Calculated properties

According to PBEsol, Al1 Co1 Si1 (space group #129) has an average volume per atom of 13 Å³/atom.
At the BEEF-vdW level, Cd1 P4 Zn1 (space group #7) shows an electron band mass of 0.59 mₑ.
At the PBEsol level, O6 Pb1 S1 Sr1 (space group #149) (using the SrGeSO$_6$ cell parameters) shows a min. optical phonon freq. at Γ (imag. as negative) of -101.4 cm⁻¹, an orientationally averaged electronic relative permittivity ε$_r$,∞ of 3.857, a zero-frequency electronic refractive index (directional average) of 1.964 and a birefringence (n$_e$ − n$_o$) of -0.202.
According to GLLB-SC, Ge3 S1 Se1 Te1 (space group #8) (remark: doubtful) has a direction-averaged hole mass m$_h$ (harmonic mean) of 0.089 mₑ.